At the ωB97M-V/SMD//B3LYP-D4 level, the intermediate for Ti-O bond breaking in aqueous NH3 etching of TiO2 (cluster model Ti(OH)3-OTi(OH)3) (3 further explicit waters, etchant at 1 mol/L, a path on which the metal first binds the new group; at this point: with the bond whole and a new group other than water on the metal) shows a Ti-O Wiberg bond order (bond to the leaving group) of 0.62, an intrinsic atomic orbital charge on the central Ti of 1.36 e, an intrinsic atomic orbital charge on the leaving O of -0.76 e and a Ti-N Wiberg bond order (new bond) of 0.34. At the ωB97M-V/SMD//B3LYP-D4 level, the transition state in the aqueous cleavage of the Ti-O bond of Ti(OSiH3)2(OH)-OSiH3 (a cluster model of a silicate of Ti) by acid hydrolysis with H3O⁺ (3 further explicit waters, etchant at 1 mol/L, hydrolysis; at this point: Ti-O breaks) shows a Ti-O Wiberg bond order (bond to the leaving group) of 0.04, an intrinsic atomic orbital charge on the central Ti of 1.50 e and an intrinsic atomic orbital charge on the leaving O of -0.87 e. At the ωB97M-V/SMD//B3LYP-D4 level, TS1 for Ti–O cleavage by HF in the TiO2 cluster model TiF3-OTi(OH)3 in aqueous solution (3 further explicit waters, etchant at 1 mol/L, a path on which the metal first binds the new group; at this point: Ti-F forms and H transfer) shows a Ti-O Wiberg bond order (bond to the leaving group) of 1.06, an intrinsic atomic orbital charge on the central Ti of 1.62 e, an intrinsic atomic orbital charge on the leaving O of -0.70 e and a Ti-F Wiberg bond order (forming bond) of 0.05. According to ωB97M-V/SMD//B3LYP-D4, the fourth transition state in the aqueous cleavage of the Ti-O bond of Ti(OH)3-OSi(OH)3 (a cluster model of a silicate of Ti) by H2O2 (keeping its O-O bond) (3 further explicit waters, etchant at 1 mol/L, a path on which the metal first binds the new group; at this point: H transfer) has a Ti-O Wiberg bond order (bond to the leaving group) of 0.38, an intrinsic atomic orbital charge on the central Ti of 1.46 e and an intrinsic atomic orbital charge on the leaving O of -0.92 e.